Calculations on BaPtSb (P-6m2) (element: Sb) with PET-OMAD, harmonic (on a structure that the potential relaxed and DFT didn't) yield a wavenumber of the lowest-lying q = 0 optical phonon computed with an ML potential (negative for an unstable mode) of 41 1/cm, a highest zone-centre mode wavenumber from an ML force field neglecting LO/TO splitting of 178 1/cm, a lowest phonon frequency at cell-doubling wavevectors from a machine-learning potential (negative if imaginary) of 41 1/cm, a most negative phonon frequency (MLIP, 0 if no imaginary modes) of 0 1/cm, a MLIP maximum phonon frequency of 181 1/cm and a ⟨ωph⟩ (ML potential) of 91 1/cm. Calculations on NaP₂RbZn₂ (Pmma) (element: Na) with PET-MAD, harmonic (on a structure that the potential relaxed and DFT didn't) yield a wavenumber of the lowest-lying q = 0 optical phonon computed with an ML potential (negative for an unstable mode) of 42 1/cm, a highest zone-centre mode wavenumber from an ML force field neglecting LO/TO splitting of 357 1/cm, a lowest phonon frequency at cell-doubling wavevectors from a machine-learning potential (negative if imaginary) of 22 1/cm, a most negative phonon frequency (MLIP, 0 if no imaginary modes) of 0 1/cm, a MLIP maximum phonon frequency of 379 1/cm and a ⟨ωph⟩ (ML potential) of 167 1/cm. With a learned potential, harmonic, on a structure that the potential relaxed and DFT didn't, we obtain for As₂Hf₃Os₃Si (P-62m) a wavenumber of the lowest-lying q = 0 optical phonon computed with an ML potential (negative for an unstable mode) of 50 1/cm, a highest zone-centre mode wavenumber from an ML force field neglecting LO/TO splitting of 414 1/cm, a lowest phonon frequency at cell-doubling wavevectors from a machine-learning potential (negative if imaginary) of -24 1/cm, a most negative phonon frequency (MLIP, 0 if no imaginary modes) of -24 1/cm and a MLIP maximum phonon frequency of 419 1/cm. With a learned potential, harmonic, on a structure that the potential relaxed and DFT didn't, we obtain for GaLu₃O₆ (R-3) a wavenumber of the lowest-lying q = 0 optical phonon computed with an ML potential (negative for an unstable mode) of 89 1/cm, a highest zone-centre mode wavenumber from an ML force field neglecting LO/TO splitting of 663 1/cm, a lowest phonon frequency at cell-doubling wavevectors from a machine-learning potential (negative if imaginary) of 64 1/cm, a most negative phonon frequency (MLIP, 0 if no imaginary modes) of 0 1/cm, a MLIP maximum phonon frequency of 676 1/cm and a ⟨ωph⟩ (ML potential) of 335 1/cm. Calculations on ClILa₂O₆ (P2₁/c) (element: I) with a learned potential, harmonic, on a structure that the potential relaxed and DFT didn't yield a wavenumber of the lowest-lying q = 0 optical phonon computed with an ML potential (negative for an unstable mode) of 48 1/cm, a highest zone-centre mode wavenumber from an ML force field neglecting LO/TO splitting of 764 1/cm, a lowest phonon frequency at cell-doubling wavevectors from a machine-learning potential (negative if imaginary) of 8 1/cm and a MLIP maximum phonon frequency of 785 1/cm. With a learned potential, harmonic, on a structure that the potential relaxed and DFT didn't, we obtain for Ca₄Ge₃O₁₄Si₂ (P321) a wavenumber of the lowest-lying q = 0 optical phonon computed with an ML potential (negative for an unstable mode) of 51 1/cm, a highest zone-centre mode wavenumber from an ML force field neglecting LO/TO splitting of 1029 1/cm, a lowest phonon frequency at cell-doubling wavevectors from a machine-learning potential (negative if imaginary) of 30 1/cm, a most negative phonon frequency (MLIP, 0 if no imaginary modes) of 0 1/cm, a MLIP maximum phonon frequency of 1087 1/cm and a ⟨ωph⟩ (ML potential) of 424 1/cm. With a learned potential, harmonic, on a structure that the potential relaxed and DFT didn't, we obtain for CuIK₄O₂ (Ama2) a wavenumber of the lowest-lying q = 0 optical phonon computed with an ML potential (negative for an unstable mode) of 26 1/cm, a highest zone-centre mode wavenumber from an ML force field neglecting LO/TO splitting of 637 1/cm, a lowest phonon frequency at cell-doubling wavevectors from a machine-learning potential (negative if imaginary) of -4 1/cm and a MLIP maximum phonon frequency of 664 1/cm. Calculations on BeF₄Na₂ (C2/c) with a learned potential, harmonic, on a structure that the potential relaxed and DFT didn't yield a wavenumber of the lowest-lying q = 0 optical phonon computed with an ML potential (negative for an unstable mode) of 65 1/cm, a highest zone-centre mode wavenumber from an ML force field neglecting LO/TO splitting of 903 1/cm, a lowest phonon frequency at cell-doubling wavevectors from a machine-learning potential (negative if imaginary) of 32 1/cm, a most negative phonon frequency (MLIP, 0 if no imaginary modes) of 0 1/cm, a MLIP maximum phonon frequency of 941 1/cm and a ⟨ωph⟩ (ML potential) of 329 1/cm. With a learned potential, harmonic, on a structure that the potential relaxed and DFT didn't, we obtain for K2Al2As2O7 (P-3m1) a wavenumber of the lowest-lying q = 0 optical phonon computed with an ML potential (negative for an unstable mode) of 56 1/cm, a highest zone-centre mode wavenumber from an ML force field neglecting LO/TO splitting of 1073 1/cm, a lowest phonon frequency at cell-doubling wavevectors from a machine-learning potential (negative if imaginary) of 34 1/cm, a most negative phonon frequency (MLIP, 0 if no imaginary modes) of 0 1/cm, a MLIP maximum phonon frequency of 1100 1/cm and a ⟨ωph⟩ (ML potential) of 384 1/cm. Calculations on GaInSrTe₄ (I222) (element: Sr) with PET-MAD, harmonic (on a structure that the potential relaxed and DFT didn't) yield a wavenumber of the lowest-lying q = 0 optical phonon computed with an ML potential (negative for an unstable mode) of 44 1/cm, a highest zone-centre mode wavenumber from an ML force field neglecting LO/TO splitting of 212 1/cm, a lowest phonon frequency at cell-doubling wavevectors from a machine-learning potential (negative if imaginary) of 31 1/cm, a most negative phonon frequency (MLIP, 0 if no imaginary modes) of 0 1/cm, a MLIP maximum phonon frequency of 217 1/cm and a ⟨ωph⟩ (ML potential) of 104 1/cm. Calculations on BaMg2Tl2 (I4/mmm) (element: Ba) with PET-MAD, harmonic, on a structure that the potential relaxed and DFT didn't yield a wavenumber of the lowest-lying q = 0 optical phonon computed with an ML potential (negative for an unstable mode) of 19 1/cm, a highest zone-centre mode wavenumber from an ML force field neglecting LO/TO splitting of 221 1/cm, a lowest phonon frequency at cell-doubling wavevectors from a machine-learning potential (negative if imaginary) of -8 1/cm, a most negative phonon frequency (MLIP, 0 if no imaginary modes) of -8 1/cm and a MLIP maximum phonon frequency of 237 1/cm. Calculations on VH2 (Fm-3m) (element: H) with a learned potential, harmonic, on a structure that the potential relaxed and DFT didn't yield a wavenumber of the lowest-lying q = 0 optical phonon computed with an ML potential (negative for an unstable mode) of 1189 1/cm, a highest zone-centre mode wavenumber from an ML force field neglecting LO/TO splitting of 1419 1/cm, a lowest phonon frequency at cell-doubling wavevectors from a machine-learning potential (negative if imaginary) of 201 1/cm, a most negative phonon frequency (MLIP, 0 if no imaginary modes) of 0 1/cm, a MLIP maximum phonon frequency of 1445 1/cm and a ⟨ωph⟩ (ML potential) of 965 1/cm. Calculations on SrCaSi (Pnma) (element: Sr) with a learned potential, harmonic, on a structure that the potential relaxed and DFT didn't yield a wavenumber of the lowest-lying q = 0 optical phonon computed with an ML potential (negative for an unstable mode) of 57 1/cm, a highest zone-centre mode wavenumber from an ML force field neglecting LO/TO splitting of 249 1/cm, a lowest phonon frequency at cell-doubling wavevectors from a machine-learning potential (negative if imaginary) of 39 1/cm, a most negative phonon frequency (MLIP, 0 if no imaginary modes) of 0 1/cm, a MLIP maximum phonon frequency of 268 1/cm and a ⟨ωph⟩ (ML potential) of 152 1/cm. Calculations on Au₃Ge₄NiY₂ (P-4m2) (element: Y) with a learned potential, harmonic, on a structure that the potential relaxed and DFT didn't yield a wavenumber of the lowest-lying q = 0 optical phonon computed with an ML potential (negative for an unstable mode) of 28 1/cm, a highest zone-centre mode wavenumber from an ML force field neglecting LO/TO splitting of 287 1/cm, a lowest phonon frequency at cell-doubling wavevectors from a machine-learning potential (negative if imaginary) of 10 1/cm, a most negative phonon frequency (MLIP, 0 if no imaginary modes) of 0 1/cm, a MLIP maximum phonon frequency of 287 1/cm and a ⟨ωph⟩ (ML potential) of 131 1/cm. With PET-MAD, harmonic (on a structure that the potential relaxed and DFT didn't), we obtain for NaPSr (Pnma) a wavenumber of the lowest-lying q = 0 optical phonon computed with an ML potential (negative for an unstable mode) of 73 1/cm, a highest zone-centre mode wavenumber from an ML force field neglecting LO/TO splitting of 246 1/cm, a lowest phonon frequency at cell-doubling wavevectors from a machine-learning potential (negative if imaginary) of 49 1/cm, a most negative phonon frequency (MLIP, 0 if no imaginary modes) of 0 1/cm, a MLIP maximum phonon frequency of 275 1/cm and a ⟨ωph⟩ (ML potential) of 159 1/cm. Calculations on H₂IrLa (Cmcm) (element: H) with PET-MAD, harmonic (on a structure that the potential relaxed and DFT didn't) yield a wavenumber of the lowest-lying q = 0 optical phonon computed with an ML potential (negative for an unstable mode) of 82 1/cm, a highest zone-centre mode wavenumber from an ML force field neglecting LO/TO splitting of 1768 1/cm, a lowest phonon frequency at cell-doubling wavevectors from a machine-learning potential (negative if imaginary) of 39 1/cm, a most negative phonon frequency (MLIP, 0 if no imaginary modes) of 0 1/cm, a MLIP maximum phonon frequency of 1771 1/cm and a ⟨ωph⟩ (ML potential) of 624 1/cm. With a learned potential, harmonic, on a structure that the potential relaxed and DFT didn't, we obtain for LaO₉P₃ (C2/c) a wavenumber of the lowest-lying q = 0 optical phonon computed with an ML potential (negative for an unstable mode) of -10 1/cm, a highest zone-centre mode wavenumber from an ML force field neglecting LO/TO splitting of 1297 1/cm, a lowest phonon frequency at cell-doubling wavevectors from a machine-learning potential (negative if imaginary) of -4 1/cm and a MLIP maximum phonon frequency of 1376 1/cm. Calculations on GeRu₂ (Cmcm) (element: Ge) with PET-OMAD, harmonic (on a structure that the potential relaxed and DFT didn't) yield a wavenumber of the lowest-lying q = 0 optical phonon computed with an ML potential (negative for an unstable mode) of 64 1/cm, a highest zone-centre mode wavenumber from an ML force field neglecting LO/TO splitting of 260 1/cm, a lowest phonon frequency at cell-doubling wavevectors from a machine-learning potential (negative if imaginary) of 37 1/cm, a most negative phonon frequency (MLIP, 0 if no imaginary modes) of 0 1/cm, a MLIP maximum phonon frequency of 260 1/cm and a ⟨ωph⟩ (ML potential) of 162 1/cm. With a learned potential, harmonic, on a structure that the potential relaxed and DFT didn't, we obtain for H₂LiPd₂ (I4/mmm) (element: H) a wavenumber of the lowest-lying q = 0 optical phonon computed with an ML potential (negative for an unstable mode) of 67 1/cm, a highest zone-centre mode wavenumber from an ML force field neglecting LO/TO splitting of 828 1/cm, a lowest phonon frequency at cell-doubling wavevectors from a machine-learning potential (negative if imaginary) of 39 1/cm, a most negative phonon frequency (MLIP, 0 if no imaginary modes) of 0 1/cm, a MLIP maximum phonon frequency of 869 1/cm and a ⟨ωph⟩ (ML potential) of 393 1/cm. With a learned potential, harmonic, on a structure that the potential relaxed and DFT didn't, we obtain for KLiN2O6 (P21/c) (element: Li) a wavenumber of the lowest-lying q = 0 optical phonon computed with an ML potential (negative for an unstable mode) of -85 1/cm, a highest zone-centre mode wavenumber from an ML force field neglecting LO/TO splitting of 1519 1/cm, a lowest phonon frequency at cell-doubling wavevectors from a machine-learning potential (negative if imaginary) of -65 1/cm, a most negative phonon frequency (MLIP, 0 if no imaginary modes) of -85 1/cm and a MLIP maximum phonon frequency of 1533 1/cm. With a learned potential, harmonic, on a structure that the potential relaxed and DFT didn't, we obtain for Ag₂BaSb₂ (I4/mmm) a wavenumber of the lowest-lying q = 0 optical phonon computed with an ML potential (negative for an unstable mode) of -59 1/cm, a highest zone-centre mode wavenumber from an ML force field neglecting LO/TO splitting of 165 1/cm, a lowest phonon frequency at cell-doubling wavevectors from a machine-learning potential (negative if imaginary) of -41 1/cm, a most negative phonon frequency (MLIP, 0 if no imaginary modes) of -59 1/cm and a MLIP maximum phonon frequency of 165 1/cm. With a learned potential, harmonic, on a structure that the potential relaxed and DFT didn't, we obtain for CaPbSr (Pnma) (element: Sr) a wavenumber of the lowest-lying q = 0 optical phonon computed with an ML potential (negative for an unstable mode) of 50 1/cm, a highest zone-centre mode wavenumber from an ML force field neglecting LO/TO splitting of 189 1/cm, a lowest phonon frequency at cell-doubling wavevectors from a machine-learning potential (negative if imaginary) of 32 1/cm, a most negative phonon frequency (MLIP, 0 if no imaginary modes) of 0 1/cm, a MLIP maximum phonon frequency of 195 1/cm and a ⟨ωph⟩ (ML potential) of 105 1/cm. With a learned potential, harmonic, on a structure that the potential relaxed and DFT didn't, we obtain for rhombohedral O₃PbZr (R3m) a wavenumber of the lowest-lying q = 0 optical phonon computed with an ML potential (negative for an unstable mode) of 89 1/cm, a highest zone-centre mode wavenumber from an ML force field neglecting LO/TO splitting of 586 1/cm, a lowest phonon frequency at cell-doubling wavevectors from a machine-learning potential (negative if imaginary) of -72 1/cm, a most negative phonon frequency (MLIP, 0 if no imaginary modes) of -72 1/cm and a MLIP maximum phonon frequency of 815 1/cm. With PET-MAD, harmonic (on a structure that the potential relaxed and DFT didn't), we obtain for B₂LaTc (Amm2) a wavenumber of the lowest-lying q = 0 optical phonon computed with an ML potential (negative for an unstable mode) of 111 1/cm, a highest zone-centre mode wavenumber from an ML force field neglecting LO/TO splitting of 862 1/cm, a lowest phonon frequency at cell-doubling wavevectors from a machine-learning potential (negative if imaginary) of -14 1/cm, a most negative phonon frequency (MLIP, 0 if no imaginary modes) of -30 1/cm and a MLIP maximum phonon frequency of 926 1/cm. With a learned potential, harmonic, on a structure that the potential relaxed and DFT didn't, we obtain for Ir₂Ni (Cmcm) (element: Ni) a wavenumber of the lowest-lying q = 0 optical phonon computed with an ML potential (negative for an unstable mode) of 107 1/cm, a highest zone-centre mode wavenumber from an ML force field neglecting LO/TO splitting of 238 1/cm, a lowest phonon frequency at cell-doubling wavevectors from a machine-learning potential (negative if imaginary) of 66 1/cm, a most negative phonon frequency (MLIP, 0 if no imaginary modes) of 0 1/cm, a MLIP maximum phonon frequency of 251 1/cm and a ⟨ωph⟩ (ML potential) of 167 1/cm. Calculations on Br₆KV (C2/c) (element: K) with a learned potential, harmonic, on a structure that the potential relaxed and DFT didn't yield a wavenumber of the lowest-lying q = 0 optical phonon computed with an ML potential (negative for an unstable mode) of -71 1/cm, a highest zone-centre mode wavenumber from an ML force field neglecting LO/TO splitting of 267 1/cm, a lowest phonon frequency at cell-doubling wavevectors from a machine-learning potential (negative if imaginary) of -61 1/cm, a most negative phonon frequency (MLIP, 0 if no imaginary modes) of -71 1/cm and a MLIP maximum phonon frequency of 272 1/cm. Calculations on TlAg5CdSe4 (Cm) (element: Tl) with PET-MAD, harmonic, on a structure that the potential relaxed and DFT didn't yield a wavenumber of the lowest-lying q = 0 optical phonon computed with an ML potential (negative for an unstable mode) of 25 1/cm, a highest zone-centre mode wavenumber from an ML force field neglecting LO/TO splitting of 205 1/cm, a lowest phonon frequency at cell-doubling wavevectors from a machine-learning potential (negative if imaginary) of 15 1/cm, a most negative phonon frequency (MLIP, 0 if no imaginary modes) of 0 1/cm, a MLIP maximum phonon frequency of 206 1/cm and a ⟨ωph⟩ (ML potential) of 89 1/cm. Calculations on BePtZn (P4/nmm) (element: Be) with a learned potential, harmonic, on a structure that the potential relaxed and DFT didn't yield a wavenumber of the lowest-lying q = 0 optical phonon computed with an ML potential (negative for an unstable mode) of 80 1/cm, a highest zone-centre mode wavenumber from an ML force field neglecting LO/TO splitting of 544 1/cm, a lowest phonon frequency at cell-doubling wavevectors from a machine-learning potential (negative if imaginary) of 42 1/cm, a most negative phonon frequency (MLIP, 0 if no imaginary modes) of -25 1/cm and a MLIP maximum phonon frequency of 546 1/cm. Calculations on BaMg3In2 (P6/mmm) (element: Ba) with PET-MAD, harmonic (on a structure that the potential relaxed and DFT didn't) yield a wavenumber of the lowest-lying q = 0 optical phonon computed with an ML potential (negative for an unstable mode) of 68 1/cm, a highest zone-centre mode wavenumber from an ML force field neglecting LO/TO splitting of 281 1/cm, a lowest phonon frequency at cell-doubling wavevectors from a machine-learning potential (negative if imaginary) of 21 1/cm, a most negative phonon frequency (MLIP, 0 if no imaginary modes) of 0 1/cm, a MLIP maximum phonon frequency of 281 1/cm and a ⟨ωph⟩ (ML potential) of 126 1/cm. Calculations on Ca2GaSeBr5 (P3m1) with PET-MAD, harmonic (on a structure that the potential relaxed and DFT didn't) yield a wavenumber of the lowest-lying q = 0 optical phonon computed with an ML potential (negative for an unstable mode) of 11 1/cm, a highest zone-centre mode wavenumber from an ML force field neglecting LO/TO splitting of 332 1/cm, a lowest phonon frequency at cell-doubling wavevectors from a machine-learning potential (negative if imaginary) of 6 1/cm, a most negative phonon frequency (MLIP, 0 if no imaginary modes) of 0 1/cm, a MLIP maximum phonon frequency of 332 1/cm and a ⟨ωph⟩ (ML potential) of 131 1/cm. With a learned potential, harmonic, on a structure that the potential relaxed and DFT didn't, we obtain for BaRuSb3 (I4mm) (element: Sb) a wavenumber of the lowest-lying q = 0 optical phonon computed with an ML potential (negative for an unstable mode) of 83 1/cm, a highest zone-centre mode wavenumber from an ML force field neglecting LO/TO splitting of 213 1/cm, a lowest phonon frequency at cell-doubling wavevectors from a machine-learning potential (negative if imaginary) of 51 1/cm, a most negative phonon frequency (MLIP, 0 if no imaginary modes) of 0 1/cm, a MLIP maximum phonon frequency of 225 1/cm and a ⟨ωph⟩ (ML potential) of 122 1/cm. With a learned potential, harmonic, on a structure that the potential relaxed and DFT didn't, we obtain for Ca₂Ge₂MgO₇ (P-42₁m) a wavenumber of the lowest-lying q = 0 optical phonon computed with an ML potential (negative for an unstable mode) of -75 1/cm, a highest zone-centre mode wavenumber from an ML force field neglecting LO/TO splitting of 895 1/cm, a lowest phonon frequency at cell-doubling wavevectors from a machine-learning potential (negative if imaginary) of -76 1/cm, a most negative phonon frequency (MLIP, 0 if no imaginary modes) of -77 1/cm and a MLIP maximum phonon frequency of 906 1/cm.